Simulation summary

WF6 adsorbed on amorphous HfO2 with 6.7 OH per nm² (coverage 0.84 per nm², intact) was studied in r2SCAN+rVV10 (remark: partly dissociated, with a bond stretched by over 18%; one small patch, and a learned potential made the glass; a bond of the surface opens), where its adsorption-induced deformation energy of the surface equals 5.31 eV, its adsorbate contribution to the deformation energy equals 4.61 eV, its adsorbate-surface interaction energy relative to the deformed fragments equals -11.87 eV and its E_ads,nl (nonlocal dispersion part of the adsorption energy) equals -0.42 eV. Within r2SCAN+rVV10, Ta in place of Nb at the 180° domain wall on (11-20) in R3c LiNbO3 (the Y wall, charge 0, defect at (0.5, 0.5, 0.5) of the non-polar parent's rhombohedral cell, one defect per 82 Å² of wall) (remark: not checked against measurements) is found to have an energy barrier for the domain wall to step through the defect in the easier direction of 0.174 eV, an E_a for the wall step through the defect, harder direction of 0.174 eV, a highest overall energy barrier for domain-wall motion past the defect in the easier direction of 0.257 eV, a highest overall energy barrier for domain-wall motion past the defect in the harder direction of 0.257 eV and a barrier to domain-wall motion in the defect-free reference, same wall area of 0.212 eV. Within r2SCAN + Boltzmann transport with a constant relaxation time, CaPtIn intermetallic (space group Pnma) (at the r2SCAN equilibrium geometry, lattice constants ordered b < a < c) (remark: this method missed its lab check on Hall coefficients for a constant mean free path; so anisotropic that a polycrystal's value can lie far from the mean) is found to have a low-field ordinary Hall constant at 295 K for a field applied along the a direction (positive if hole-like) of 5.15 ×10⁻¹⁰ m³/C, a weak-field ordinary Hall coefficient at 295 K with the magnetic field along the b axis of 0.022 ×10⁻¹⁰ m³/C, an ordinary Hall resistivity per unit field ρ_H/B at 295 K for weak B along c (negative for electron-like conduction) of 2.11 ×10⁻¹⁰ m³/C and an ordinary ⟨R_H⟩ (295 K, B → 0, orientation average) of 2.43 ×10⁻¹⁰ m³/C. Within r2SCAN-D4//ωB97X-D3(BJ), gaseous VO(NH2)⁻ (quartet, anion of: amidooxovanadium) (remark: the doublet is spin-contaminated, so the true gap may differ much) is found to have a relative electronic energy of the doublet state (quartet = 0) of 0.38 eV. gaseous Ti(O)H (name: hydridooxotitanium) was studied in B2GP-PLYP-D3(BJ)//ωB97X-D3(BJ) (remark: not checked against measurements), where its VIE equals 7.77 eV, its adiabatic ionisation energy equals 7.45 eV, its vertical first electron affinity equals 0.97 eV, its electron affinity (adiabatic) equals 1.07 eV and its vertical photodetachment energy of the anion equals 1.07 eV. Within rev-vdW-DF2, C4* (star) → CCC* + C* on Mo(110) (star-C4: three bare carbon atoms around a fourth) (remark: this method missed its lab check) is found to have a forward barrier E_a,fwd, referenced to the adsorbed reactant of 0.29 eV. substitutional Ti at the Mo site 1.5 Å below the Si-terminated Mo3Si(110) surface was studied in RPBE on rescaled rev-vdW-DF2 geometries (remark: the same calculation in rev-vdW-DF2 missed its lab check on pure metals), where its substitution energy of Ti for Mo relative to bulk Ti and bulk Mo equals -0.71 eV and its E_seg (vs. equivalent site 4.1 Å deep, negative when this site is preferred) equals 0.04 eV. Within HSE06, the vacancy complexed with substitutional Sb in c-silicon (M_tot = 1 μ_B at q = 0, M_tot = 0 μ_B at q = -1, metastable state at q = 0) (remark: the spin is unsure; may be a broken-symmetry spin state; it has rearranged away from the named sites; a lower electronic state was found; one vibration describes it poorly; such values missed their lab check) is found to have a S_HR in charge state 0, from the geometry of charge state -1 of 23, an effective vibrational energy ħΩ of the charge 0 state along the 0/-1 configuration coordinate of 10 meV, a S_HR in charge state -1, from the geometry of charge state 0 of 33 and an effective vibrational energy ħΩ of the charge -1 state along the 0/-1 configuration coordinate of 15 meV. Within PBEsol ΔSCF on r2SCAN+rVV10 geometries, a C atom (bonded to H and 2 C, and to Ru of the surface; one of 2 alike) of intact adsorbed Mo(C6H6)2 on bare Ru(0001) surface (at a coverage of 0.99/nm²) (remark: its lab check passed, but had no case like this; partly dissociated, with a bond stretched by over 18%; at best metastable, as a reacted form is lower) is found to have a C 1s core-electron binding energy (CEBE) from E_F on a scale anchored to one measured line of 284.51 eV. Within ωB97M-V//PBE0-D3(BJ), the gas-phase reaction SnH3(OEt) → SnH3(OH) + C2H4 (remark: not checked against measurements) is found to have a 298 K reaction enthalpy of 54.6 kJ/mol, a Gibbs energy change on reaction at 298 K and 1 bar of 8 kJ/mol, a Gibbs energy change on reaction at 500 K and 1 bar of -26 kJ/mol and a Gibbs energy change on reaction at 700 K and 1 bar of -59 kJ/mol. Within DD-PBE0 on HSE06 geometries, N at the O position in theta-alumina (space group C2/m) (charge 0, spin 1/2, on the O site with 3 Al at a mean 1.79 Å, about Cs symmetry, nucleus: O with 3 Al at 1.76 to 1.88 Å, 2.9 Å from the atom with the most spin) is found to have a ¹⁷O Fermi contact term of -4.23 MHz, an anisotropic part b of the ¹⁷O hyperfine interaction (A∥ = a_iso + 2b) of -3.53 MHz, an oxygen-17 quadrupole coupling constant (QCC) of 3.74 MHz and a spin-up minus spin-down electron count in the atom's Voronoi cell of 0.020 electrons. Within rev-vdW-DF2, the reaction TiHCpCl2* + H* → TiCpCl2* + H2* on Al-terminated γ-TiAl(110) (remark: this method missed its lab check; only an estimate, as no saddle converged) is found to have an activation energy E_a (reference: reactants adsorbed separately) of 1.03 eV. Within HSE06 ΔSCF on r2SCAN geometries, an O atom (neighbours Ga at 1.86 Å (which has 4 O), Ga at 1.90 Å (4 O), In at 2.18 Å (5 O); 2.46 Å from the defect) at an O vacancy (charge 0; the missing O was bonded to 3 In; nearest metals In at 1.6 Å, In at 2.0 Å, In at 2.2 Å, Ga at 3.0 Å and Zn at 3.2 Å) in a-In–Ga–Zn–O with cation ratio In:Ga:Zn = 4:2:3 (remark: not checked against measurements; a learned potential made the glass) is found to have an E_B(O 1s) − ⟨E_B(O 1s, defect-free film)⟩ of 0.36 eV. Within ωB97M-V//ωB97X-D3(BJ), the gas-phase dissociative ionization e⁻ + SnMe(OMe) → SnMe⁺ + OCH3 + 2 e⁻ (remark: not checked against measurements) is found to have a thermodynamic threshold (T = 0 K) of 10.04 eV. An O atom (of a hydroxyl; neighbours Ga at 1.92 Å (which has 5 O), Zn at 2.07 Å (4 O), In at 2.52 Å (5 O); H at 0.992 Å; 0.99 Å from the defect) at interstitial H (charge +1; as a hydroxyl; nearest metals Zn at 2.3 Å, Ga at 2.4 Å, Zn at 2.7 Å, In at 2.8 Å and Ga at 2.9 Å) in a-In–Ga–Zn–O with cation ratio In:Ga:Zn = 3:1:2 (broadening of 1 eV, energy axis shifted so the ZnO peak matches experiment) was studied in r2SCAN with a full core hole (remark: such values missed their lab check; a learned potential made the glass), where its O K-edge absorption threshold (taken at a cross-section of 0.25 Mb) equals 534.11 eV, its centroid energy of the O K-edge absorption spectrum between 528 and 548 eV equals 539.42 eV and its energy position E_max of the only O K-edge XAS maximum equals 537.4 eV. Within binary-encounter-Bethe (BEB) theory on Hartree-Fock orbitals with an ωB97M-V threshold, gaseous AuS (name: gold monosulfide) (remark: not checked against measurements; Hartree-Fock's electronic state may differ from DFT's) is found to have a total ionization cross section at an incident electron energy of 70 eV of 9.53 Å², a total ionization cross section at an incident electron energy of 100 eV of 9.18 Å², a total ionization cross section at an incident electron energy of 200 eV of 7.29 Å², a total ionization cross section at an incident electron energy of 500 eV of 4.32 Å² and a total ionization cross section at an incident electron energy of 1000 eV of 2.63 Å². Within r2SCAN-D4/SMD//B3LYP-D4 with 12 explicit outer waters, the dissociation of [Cu(C2H3O2)(H2O)5]⁺ into [Cu(C2H3O2)(OH)(H2O)3], H2O and H⁺ in water (ligand, in any protonation state: acetate) (remark: the same calculation in ωB97M-V/SMD missed its lab check; the method's mean absolute error on like measurements is 2.6 log units) is found to have a −log₁₀ K_a (T = 25 °C) of 4.5. Ru at the Al position in wurtzite aluminum nitride (total magnetic moment 1 μB for q = +2 and 0 μB for q = +1) was studied in DD-r2SCAN, where its configuration-coordinate difference ΔQ between the q = +2 and q = +1 equilibrium geometries equals 0.91 amu^½ Å and its maximum ionic displacement between the +2 and +1 charge states equals 0.07 Å. diffusion of the Al self-interstitial along the coincidence interface of Al3Sc(111) with two sheets of graphene (commensurate 3:16 surface cells, θ = 30°, ε(graphene) = 1.8%, 1.8%) was studied in rev-vdW-DF2 (remark: the same calculation in r2SCAN missed its lab check; an idealized interface), where its diffusion barrier along [10-1] equals 0.35 eV, its diffusion barrier along [-12-1] equals 0.35 eV, its lowest activation energy for migration along the boundary minus that in the bulk equals 0.30 eV and its migration barrier in the easiest direction minus the bulk's, plus the segregation energy equals -2.26 eV. Within ωB97X-D3(BJ), gaseous CoCl2(NH3)⁻ (triplet, in loosely held pieces, anion of: amminedichlorocobalt) is found to have a ZPE correction of 1.036 eV, an ω_min (harmonic) of 28 cm^-1 and a highest harmonic vibrational frequency of 3594 cm^-1. the aqueous cleavage of the Sn-O bond of Sn(OH)3-OIn(OH)2(H2O) (a cluster model of an oxide of In, Ga, Zn or Sn, such as IGZO or ITO) by H3PO4 (3 additional explicit waters, etchant concentration 1 mol/L, via initial coordination of the entering group to the metal) was studied in ωB97M-V/C-PCM//B3LYP-D4 (remark: this method missed its lab check; includes the metal's uptake of water; the metal may hold too few waters; forms with a further bridge, which can be much lower, were left out), where its ΔG of the product complex vs. separated reactants (25 °C) equals -84.5 kJ/mol. the Al vacancy on Al/Rh-terminated CsCl-type RhAl(110) (ideal cut) was studied in r2SCAN (remark: this method missed its lab check on pure metals' adatoms), where its diffusion barrier E_m along [001] equals 1.24 eV and its Arrhenius activation energy for diffusion (formation + migration) in direction [001], stoichiometric material at 300 °C equals 3.10 eV. the gas-phase dissociation GeH3Br → GeH3 + Br was studied in PBE0-D3(BJ)//ωB97X-D3(BJ) (remark: not checked against measurements), where its bond dissociation energy at 0 K equals 3.50 eV. the aqueous conversion of [Ni(HO2)(H2O)5]⁺ (octahedral, triplet, ligand bound by 1 O, protonated at O) to [Ni(HO2)(H2O)4]⁺ (square pyramidal, triplet, ligand bound by 1 O, protonated at O) (balanced by liquid water; ligand, in any protonation state: peroxide) was studied in PBE0-D3(BJ)/SMD//B3LYP-D4 with no outer waters (remark: not checked against measurements), where its standard free energy change ΔG° at 25 °C equals 14.2 kJ/mol. surface decomposition of SiBr2I* to SiBr2* + I* on the Si termination of TiSi2(111) in the C54 phase was studied in r2SCAN+rVV10//rev-vdW-DF2 (remark: not checked against measurements), where its Δ_rE for separately adsorbed species equals -0.20 eV. rhodium (space group Fm-3m) (tensile axis ∥ [110], all other σ_ij = 0) was studied in r2SCAN (remark: this method missed its lab check), where its ideal strength in tension (first peak of the true stress vs. strain curve) equals 19.8 GPa and its ideal strength to Young's modulus ratio equals 0.046. Within r2SCAN+rVV10, wurtzite GaN with Mg on 16.7% of the cation sites and Zr on 16.7% of the cation sites (stress-free, one quasi-random Ga32Mg8Zr8N48 cell, uniform polarization reversal through the layered hexagonal structure) is found to have a mean distance moved by the anions relative to the cations of 1.205 Å and a path-averaged dynamical charge of the anion of -3.00 e. F_i in a-InGaZnO4 (quench rate 270 K/ps) (charge state -1, fluoride ion, bond lengths F–Ga 2.02 Å and F–In 2.32 Å) was studied in r2SCAN (remark: a learned potential made the glass), where its highest local vibrational mode frequency of the defect (harmonic, frozen host) equals 322 cm^-1 and its Bader charge on that F atom equals -0.82 e. the aqueous cleavage of the Si-Si bond of SiH2(OH)-SiH2OH (a cluster model of silicon) by F⁻ (3 further explicit waters, etchant at 1 mol/L, associative path) was studied in ωB97M-V/C-PCM//B3LYP-D4 (remark: this method missed its lab check), where its relative Gibbs energy of the pre-reactive complex (25 °C, separated reactants as zero) equals 6.7 kJ/mol, its first transition-state free energy referenced to the reactants at infinite separation (silicon–fluorine bond formation, 25 °C) equals 28.0 kJ/mol, its ΔG of the first intermediate (adduct) vs. separated reactants at 25 °C equals 16.0 kJ/mol, its free energy of the Si–Si cleavage transition state TS2 at 25 °C relative to the reactants at infinite separation equals 52.1 kJ/mol, its Gibbs free energy of the second intermediate (bond cleaved, new group on the central atom) relative to the separated reactants at 25 °C equals 42.5 kJ/mol and its ΔG of the product complex vs. separated reactants (25 °C) equals -104.4 kJ/mol. Within rev-vdW-DF2, interstitial F in the subsurface of Si-terminated tetragonal WSi2(112) (1.2 fluorine atoms per nm², in the most stable of the sites lying up to 2.15 Å under the surface) is found to have a ν_min(F) (lowest of 3 modes, fixed host) of 237 cm^-1, a median of the three fluorine vibration frequencies in the rigid-lattice approximation of 312 cm^-1 and a F vib. freq. (fixed host, max. of 3 modes) of 437 cm^-1. Within HSE06, a W interstitial defect in sinoite (disilicon dinitride oxide) (using elemental reference phases for the atomic chemical potentials) (remark: a lower state may be missing; a hybrid suits this metal reservoir poorly; not checked against measurements) is found to have a defect formation enthalpy with the Fermi energy at midgap of 7.92 eV, a ground-state defect charge for E_F − E_V = E_g/2 of 0.00 e, an E_f(q = +3, E_F = E_VBM) of 0.17 eV, an E_f(q = +2, E_F = E_VBM) of 1.61 eV, an E_f(q = +1, E_F = E_VBM) of 4.75 eV and an E_f(q = 0, E_F = E_VBM) of 7.92 eV. The ligand transfer F* + SiHCl(CH3)2 → Cl* + SiHF(CH3)2, which hands Cl to a top Ga atom (originally bonded to 5 F) on 5-coordinated surface site of GaF3 (01-12) (2.01 nm² slab cell) was studied in r2SCAN+rVV10 (remark: this method missed its lab check on barriers; the ligand ends on another atom), where its overall activation barrier including product desorption (maximum energy increase from any state to a subsequent one) equals 0.80 eV.